{"compound": "CdSeO4", "space_group": "#31", "method": "DFT-r2SCAN", "mean atoms-in-molecules (AIM) charge on Cd [e]": 1.46, "mean atoms-in-molecules (AIM) charge on Se [e]": 2.97, "mean atoms-in-molecules (AIM) charge on O [e]": -1.11}
{"compound": "Ac2AlN3", "space_group": "#64", "method": "DFT-r2SCAN", "mean atoms-in-molecules (AIM) charge on Al [e]": 2.45, "mean atoms-in-molecules (AIM) charge on Ac [e]": 1.98, "mean atoms-in-molecules (AIM) charge on N [e]": -2.14}
{"compound": "AgAl3", "space_group": "R-3m", "method": "DFT-r2SCAN", "mean atoms-in-molecules (AIM) charge on Ag [e]": -0.61, "mean atoms-in-molecules (AIM) charge on Al [e]": 0.20}
{"compound": "C15H14BrN", "space_group": "Cc", "method": "r²SCAN+rVV10", "mean atoms-in-molecules (AIM) charge on C [e]": 0.05, "mean atoms-in-molecules (AIM) charge on H [e]": 0.05, "mean atoms-in-molecules (AIM) charge on N [e]": -1.29, "mean atoms-in-molecules (AIM) charge on Br [e]": -0.09}
{"compound": "La6Pd2O", "space_group": "#14", "method": "DFT-r2SCAN", "mean atoms-in-molecules (AIM) charge on La [e]": 0.88, "mean atoms-in-molecules (AIM) charge on Pd [e]": -1.92, "mean atoms-in-molecules (AIM) charge on O [e]": -1.45}
{"compound": "RbBaBiBr6", "space_group": "#163", "method": "r²SCAN+rVV10", "mean atoms-in-molecules (AIM) charge on Rb [e]": 0.86, "mean atoms-in-molecules (AIM) charge on Ba [e]": 1.58, "mean atoms-in-molecules (AIM) charge on Bi [e]": 1.55, "mean atoms-in-molecules (AIM) charge on Br [e]": -0.66}
{"compound": "TiCuAl2", "space_group": "#123", "method": "DFT-r2SCAN", "mean atoms-in-molecules (AIM) charge on Ti [e]": 1.03, "mean atoms-in-molecules (AIM) charge on Cu [e]": -1.21, "mean atoms-in-molecules (AIM) charge on Al [e]": 0.09}
{"compound": "SrAu6Ge2", "space_group": "P4/mmm", "method": "DFT-r2SCAN", "mean atoms-in-molecules (AIM) charge on Sr [e]": 1.47, "mean atoms-in-molecules (AIM) charge on Au [e]": -0.29, "mean atoms-in-molecules (AIM) charge on Ge [e]": 0.14}
{"compound": "BaPuO2", "space_group": "#166", "method": "r²SCAN+U", "mean atoms-in-molecules (AIM) charge on Ba [e]": 1.04, "mean atoms-in-molecules (AIM) charge on Pu [e]": 1.82, "mean atoms-in-molecules (AIM) charge on O [e]": -1.43}
{"compound": "YMg4Rh", "space_group": "#51", "method": "DFT-r2SCAN", "mean atoms-in-molecules (AIM) charge on Y [e]": 1.34, "mean atoms-in-molecules (AIM) charge on Mg [e]": 0.82, "mean atoms-in-molecules (AIM) charge on Rh [e]": -4.60}
{"compound": "La8InAl2", "space_group": "#71", "method": "DFT-r2SCAN", "mean atoms-in-molecules (AIM) charge on La [e]": 0.62, "mean atoms-in-molecules (AIM) charge on In [e]": -1.72, "mean atoms-in-molecules (AIM) charge on Al [e]": -1.62}
{"compound": "Zr2Cu5Zn12", "space_group": "#166", "method": "DFT-r2SCAN", "mean atoms-in-molecules (AIM) charge on Zr [e]": 1.50, "mean atoms-in-molecules (AIM) charge on Cu [e]": -0.28, "mean atoms-in-molecules (AIM) charge on Zn [e]": -0.13}
{"compound": "HoReB4", "space_group": "#55", "method": "DFT-r2SCAN", "mean atoms-in-molecules (AIM) charge on Ho [e]": 1.69, "mean atoms-in-molecules (AIM) charge on Re [e]": 0.34, "mean atoms-in-molecules (AIM) charge on B [e]": -0.51}
{"compound": "CsCdSbS3", "space_group": "#11", "method": "r²SCAN+rVV10", "mean atoms-in-molecules (AIM) charge on Cs [e]": 0.82, "mean atoms-in-molecules (AIM) charge on Cd [e]": 0.85, "mean atoms-in-molecules (AIM) charge on Sb [e]": 1.28, "mean atoms-in-molecules (AIM) charge on S [e]": -0.98}
{"compound": "Co2Rh5Ir3", "space_group": "#12", "method": "DFT-r2SCAN", "mean atoms-in-molecules (AIM) charge on Co [e]": 0.47, "mean atoms-in-molecules (AIM) charge on Rh [e]": -0.07, "mean atoms-in-molecules (AIM) charge on Ir [e]": -0.20}
{"compound": "SrCa2Cu2Si2", "space_group": "#166", "method": "DFT-r2SCAN", "mean atoms-in-molecules (AIM) charge on Sr [e]": 1.40, "mean atoms-in-molecules (AIM) charge on Ca [e]": 1.27, "mean atoms-in-molecules (AIM) charge on Cu [e]": -0.61, "mean atoms-in-molecules (AIM) charge on Si [e]": -1.36}
{"compound": "ScPdPt6", "space_group": "P4/mmm", "method": "DFT-r2SCAN", "mean atoms-in-molecules (AIM) charge on Sc [e]": 1.72, "mean atoms-in-molecules (AIM) charge on Pd [e]": 0.15, "mean atoms-in-molecules (AIM) charge on Pt [e]": -0.31}
{"compound": "La3Pt2Ga9", "space_group": "Immm", "method": "DFT-r2SCAN", "mean atoms-in-molecules (AIM) charge on La [e]": 1.44, "mean atoms-in-molecules (AIM) charge on Pt [e]": -1.32, "mean atoms-in-molecules (AIM) charge on Ga [e]": -0.18}
{"compound": "Nb3WSe8", "space_group": "#8", "method": "r²SCAN+rVV10", "mean atoms-in-molecules (AIM) charge on Nb [e]": 1.51, "mean atoms-in-molecules (AIM) charge on W [e]": 1.18, "mean atoms-in-molecules (AIM) charge on Se [e]": -0.72}
{"compound": "Er2SiO4S", "space_group": "#64", "method": "DFT-r2SCAN", "mean atoms-in-molecules (AIM) charge on Er [e]": 2.18, "mean atoms-in-molecules (AIM) charge on Si [e]": 3.31, "mean atoms-in-molecules (AIM) charge on O [e]": -1.59, "mean atoms-in-molecules (AIM) charge on S [e]": -1.29}
{"compound": "Ra3MnSn2O9", "space_group": "P-3m1", "method": "r²SCAN+U", "mean atoms-in-molecules (AIM) charge on Ra [e]": 1.61, "mean atoms-in-molecules (AIM) charge on Mn [e]": 2.00, "mean atoms-in-molecules (AIM) charge on Sn [e]": 2.54, "mean atoms-in-molecules (AIM) charge on O [e]": -1.32}
{"compound": "Rb3Ag2CeCl9", "space_group": "#164", "method": "r²SCAN+rVV10", "mean atoms-in-molecules (AIM) charge on Rb [e]": 0.89, "mean atoms-in-molecules (AIM) charge on Ag [e]": 0.67, "mean atoms-in-molecules (AIM) charge on Ce [e]": 2.15, "mean atoms-in-molecules (AIM) charge on Cl [e]": -0.69}
{"compound": "FePd15Sn4", "space_group": "#123", "method": "DFT-r2SCAN", "mean atoms-in-molecules (AIM) charge on Fe [e]": 0.86, "mean atoms-in-molecules (AIM) charge on Pd [e]": -0.29, "mean atoms-in-molecules (AIM) charge on Sn [e]": 0.87}
{"compound": "Na4Mn2O5", "space_group": "Fddd", "method": "r²SCAN+U", "mean atoms-in-molecules (AIM) charge on Na [e]": 0.85, "mean atoms-in-molecules (AIM) charge on Mn [e]": 1.70, "mean atoms-in-molecules (AIM) charge on O [e]": -1.36}
{"compound": "IrPdAl4", "space_group": "C2/m", "method": "DFT-r2SCAN", "mean atoms-in-molecules (AIM) charge on Ir [e]": -4.03, "mean atoms-in-molecules (AIM) charge on Pd [e]": -2.47, "mean atoms-in-molecules (AIM) charge on Al [e]": 1.62}
{"compound": "ScNi2Ga", "space_group": "#225", "method": "DFT-r2SCAN", "mean atoms-in-molecules (AIM) charge on Sc [e]": 1.51, "mean atoms-in-molecules (AIM) charge on Ni [e]": -0.70, "mean atoms-in-molecules (AIM) charge on Ga [e]": -0.11}
{"compound": "NbVPd2", "space_group": "#123", "method": "DFT-r2SCAN", "mean atoms-in-molecules (AIM) charge on Nb [e]": 0.96, "mean atoms-in-molecules (AIM) charge on V [e]": 0.86, "mean atoms-in-molecules (AIM) charge on Pd [e]": -0.91}
{"compound": "La5Sn", "space_group": "#12", "method": "DFT-r2SCAN", "mean atoms-in-molecules (AIM) charge on La [e]": 0.35, "mean atoms-in-molecules (AIM) charge on Sn [e]": -1.74}
{"compound": "SrCa3Au", "space_group": "#11", "method": "DFT-r2SCAN", "mean atoms-in-molecules (AIM) charge on Sr [e]": 0.95, "mean atoms-in-molecules (AIM) charge on Ca [e]": 0.70, "mean atoms-in-molecules (AIM) charge on Au [e]": -3.06}
{"compound": "SrLaAuZn", "space_group": "#99", "method": "DFT-r2SCAN", "mean atoms-in-molecules (AIM) charge on Sr [e]": 1.30, "mean atoms-in-molecules (AIM) charge on La [e]": 1.34, "mean atoms-in-molecules (AIM) charge on Au [e]": -1.53, "mean atoms-in-molecules (AIM) charge on Zn [e]": -1.12}
{"compound": "NiPt5Ga2", "space_group": "#55", "method": "DFT-r2SCAN", "mean atoms-in-molecules (AIM) charge on Ni [e]": 0.39, "mean atoms-in-molecules (AIM) charge on Pt [e]": -0.46, "mean atoms-in-molecules (AIM) charge on Ga [e]": 0.96}
{"compound": "Ba2PtUS6", "space_group": "#87", "method": "r²SCAN+rVV10", "mean atoms-in-molecules (AIM) charge on Ba [e]": 1.53, "mean atoms-in-molecules (AIM) charge on Pt [e]": 0.36, "mean atoms-in-molecules (AIM) charge on U [e]": 2.09, "mean atoms-in-molecules (AIM) charge on S [e]": -0.92}